DFT results

CdZn2S3 (space group P3m1), +3% uniaxial strain along [11-20]; CHGNet 0.3.0 (machine-learned potential); energy difference ΔE with respect to the unstrained lattice: 2.631 meV/atom; uniaxial stress σ (positive in tension): 1.252 GPa
ordered PbS0.25Se0.75 (space group P4/mmm), -1.5% uniaxial strain along [001]; PET-OMat-S (machine-learned potential); energy difference ΔE with respect to the unstrained lattice: 2.431 meV/atom; uniaxial stress σ (positive in tension): -1.821 GPa
Ba2LaNbO6 (space group C2/m), +0.75% biaxial strain in the (010) plane; DFT-PBEsol; energy difference ΔE with respect to the unstrained lattice: 1.105 meV/atom; mean in-plane stress (negative in compression): 1.659 GPa
C (carbon), atomically thin sheet, +2.25% uniaxial strain in its plane, at right angles to a shortest lattice vector, other dimensions held; SCC-DFTB+LJ (tight binding); energy difference ΔE with respect to the unstrained lattice: 17.25 meV/atom; uniaxial membrane stress (negative in compression): 9.069 N/m